DFT results

* Y4PdZn (111) surface (#216): r²SCAN surface energy 1.1 J/m2
* Sr5Nb5O17 (010) surface (#58): r²SCAN E_vac − E_F 3.5 eV